Computed values

HF₂⁻-mediated Si–Ge bond scission in the SiGe model cluster SiH(GeH₃)(OH)-GeH₃ in water, 3 additional explicit water molecules, 1 M etchant, associative pathway, not the lowest path found
functional: ωB97M-V/C-PCM//B3LYP-D4
remark: this method missed its lab check; ωB97M-V's barriers for Ge and SiGe are far above those from measured etch rates
ΔG‡ at 25 °C (maximum rise in G from the reactants or any prior minimum): 65.9 kJ/mol

oxidation of the Si–C bond in low-k OSG (modeled as a Si(OH)₃-CH₃ cluster) by H₂O₂ in water, 3 more waters included explicitly, 1 mol dm⁻³ etchant, oxidation proceeds stepwise
functional: ωB97M-V/SMD//B3LYP-D4
remark: this method missed its lab check; probably too high, as this functional overestimates saddles with a long O-O bond
ΔG‡ at 25 °C (maximum rise in G from the reactants or any prior minimum): 174.4 kJ/mol
lg(k/s⁻¹) per bond from Eyring theory at 25 °C and c(etchant) = 1 mol/L: -17.8
log k_2 (Eyring, per bond, k_2 in M⁻¹ s⁻¹, 25 °C, infinite dilution): -17.8

the aqueous cleavage of the B-O bond of [B(OH)3-OH]⁻ by HF, 3 further explicit waters, etchant at 1 mol/L, dissociative path
functional: ωB97M-V/C-PCM//B3LYP-D4
remark: this method missed its lab check
ΔG‡ at 25 °C (maximum rise in G from the reactants or any prior minimum): 31.1 kJ/mol
lg(k/s⁻¹) per bond from Eyring theory at 25 °C and c(etchant) = 1 mol/L: 7.3

H₃O⁺-mediated hydrolytic cleavage of the Si–Si bond in the silicon model cluster Si(OH)₃-SiH₃ in aqueous acid, microsolvated by 3 extra waters, 1 mol/L etchant, associative route
functional: r²SCAN-D4/SMD//B3LYP-D4
remark: this method missed its lab check; probably too high, as the hydronium must stay beside the bond
ΔG‡ at 25 °C (maximum rise in G from the reactants or any prior minimum): 135.2 kJ/mol
lg(k/s⁻¹) per bond from Eyring theory at 25 °C and c(etchant) = 1 mol/L: -10.9

aqueous cleavage of the Si-O bond of Si(CH3)3-OSi(OH)3 (a cluster model of a silylated oxide or low-k film) by water (helped by acetic acid), microsolvated by 3 additional H2O, c(etchant) = 1 mol/L, direct path without an adduct
functional: ωB97M-V/SMD//B3LYP-D4
remark: this method missed its lab check
ΔG‡ at 25 °C (maximum rise in G from the reactants or any prior minimum): 89.2 kJ/mol
lg(k/s⁻¹) per bond from Eyring theory at 25 °C and c(etchant) = 1 mol/L: -2.8
log k_2 (Eyring, per bond, k_2 in M⁻¹ s⁻¹, 25 °C, infinite dilution): -2.8

the aqueous cleavage of the Ge-Ge bond of GeH2(GeH3)-GeH3 (a cluster model of germanium) by H3PO4, 3 further explicit waters, etchant at 1 mol/L, direct path with no adduct
functional: PBE0-D3(BJ)/SMD//B3LYP-D4
remark: this method missed its lab check; ωB97M-V's barriers for Ge and SiGe are far above those from measured etch rates
ΔG‡ at 25 °C (maximum rise in G from the reactants or any prior minimum): 168.2 kJ/mol
lg(k/s⁻¹) per bond from Eyring theory at 25 °C and c(etchant) = 1 mol/L: -16.7

reaction in water in which H₂O₂, acting with the H₃O⁺ cation, oxidizes the Ge–Si bond of GeH₂(SiH₃)-SiH₃ (a molecular model of SiGe), one-step oxidation by 1 molar preassociated etchant with 3 added explicit waters
functional: LC-ωPBE-D3(BJ)/SMD//B3LYP-D4
remark: this method missed its lab check; ωB97M-V's barriers for Ge and SiGe are far above those from measured etch rates
ΔG‡ at 25 °C (maximum rise in G from the reactants or any prior minimum): 166.1 kJ/mol
log10 k (Eyring, per bond, k in s⁻¹, 25 °C, 1 M preassociated etchant): -16.3

N(CH₃)₄⁺-assisted Si–O cleavage by aqueous OH⁻ in the SiF₃-OSiH₃ model of SiO₂, with 3 extra water molecules treated explicitly, 1 mol L⁻¹ preassembled etchant, via an associative pathway
functional: ωB97M-V/SMD//B3LYP-D4
remark: this method missed its lab check
ΔG‡ at 25 °C (maximum rise in G from the reactants or any prior minimum): 71.8 kJ/mol
log10 k (Eyring, per bond, k in s⁻¹, 25 °C, 1 M preassociated etchant): 0.2

F⁻ attack on a Ge(OH)₃-OGeH₃ cluster representing GeO₂ with Ge–O bond rupture in aqueous medium, microsolvated by 3 extra waters, 1 mol/L etchant, associative route
functional: ωB97M-V/C-PCM//B3LYP-D4
remark: this method missed its lab check
ΔG‡ at 25 °C (maximum rise in G from the reactants or any prior minimum): 62.2 kJ/mol
lg(k/s⁻¹) per bond from Eyring theory at 25 °C and c(etchant) = 1 mol/L: 1.9

aqueous cleavage of the Si-O bond of SiF3-OAs(OH)2 (a cluster model of arsenic-doped oxide) by water (helped by H3PO4), microsolvated by 3 extra waters, 1 mol/L etchant, associative route
functional: LC-ωPBE-D3(BJ)/SMD//B3LYP-D4
remark: this method missed its lab check
ΔG‡ at 25 °C (maximum rise in G from the reactants or any prior minimum): 29.7 kJ/mol
lg(k/s⁻¹) per bond from Eyring theory at 25 °C and c(etchant) = 1 mol/L: 7.6

the aqueous cleavage of the Si-Ge bond of Si(OSiH3)3-GeH3 (a cluster model of SiGe under its native oxide) by HF, 3 further explicit waters, etchant at 1 mol/L, associative path
functional: ωB97M-V/SMD//B3LYP-D4
remark: this method missed its lab check; ωB97M-V's barriers for Ge and SiGe are far above those from measured etch rates
ΔG‡ at 25 °C (maximum rise in G from the reactants or any prior minimum): 77.6 kJ/mol
lg(k/s⁻¹) per bond from Eyring theory at 25 °C and c(etchant) = 1 mol/L: -0.8
log k_2 (Eyring, per bond, k_2 in M⁻¹ s⁻¹, 25 °C, infinite dilution): -0.8

aqueous cleavage of the Si-N bond of Si(NHSiH3)3-NH2 (a cluster model of silicon nitride) by H2O2 (keeping its O-O bond), microsolvated by 3 extra waters, 1 mol/L etchant, associative route
functional: LC-ωPBE-D3(BJ)/SMD//B3LYP-D4
remark: this method missed its lab check; ωB97M-V's Si-N barriers are far below those from measured etch rates
ΔG‡ at 25 °C (maximum rise in G from the reactants or any prior minimum): 55.4 kJ/mol
lg(k/s⁻¹) per bond from Eyring theory at 25 °C and c(etchant) = 1 mol/L: 3.1

wet-etch reaction in which HF in water breaks the Si-Si bond of silicon modeled as a SiH₂F-SiH₃ cluster, microsolvated by 3 extra waters, 1 mol/L etchant, associative route
functional: LC-ωPBE-D3(BJ)/SMD//B3LYP-D4
remark: this method missed its lab check
ΔG‡ at 25 °C (maximum rise in G from the reactants or any prior minimum): 98.2 kJ/mol
lg(k/s⁻¹) per bond from Eyring theory at 25 °C and c(etchant) = 1 mol/L: -4.4

the aqueous cleavage of the Si-H bond of SiH2(SiH3)-H (a cluster model of silicon) by water, 3 further explicit waters, in pure water, direct path with no adduct
functional: r²SCAN-D4/SMD//B3LYP-D4
remark: this method missed its lab check
ΔG‡ at 25 °C (maximum rise in G from the reactants or any prior minimum): 111.9 kJ/mol
log10(k_Eyring/s⁻¹) per bond at 25 °C in pure water: -6.8

the aqueous cleavage of the B-F bond of [B(OH)3-F]⁻ by OH⁻, 3 further explicit waters, etchant at 1 mol/L, dissociative path
functional: r²SCAN-D4/SMD//B3LYP-D4
remark: this method missed its lab check; continuum solvation is poor at so high a charge
ΔG‡ at 25 °C (maximum rise in G from the reactants or any prior minimum): 49.9 kJ/mol
lg(k/s⁻¹) per bond from Eyring theory at 25 °C and c(etchant) = 1 mol/L: 4.1

aqueous-phase Nb–O bond scission by HF + H₃O⁺ in the Nb₂O₅ model cluster NbO(OH)₂-ONbO(OH)₂, explicit solvation by 3 further H2O, 1 mol/L etchant with its constituents already together, a pathway other than the lowest identified, initiated by coordination of the new group to the metal
functional: ωB97M-V/SMD//B3LYP-D4
remark: this method missed its lab check; the metal has fewer neighbors than in many solids, so may react far more easily than its film; the metal may hold too few waters; ωB97M-V's barriers on metals are below measured ones; forms with a further bridge, which can be much lower, were left out
ΔG‡ at 25 °C (maximum rise in G from the reactants or any prior minimum): 53.6 kJ/mol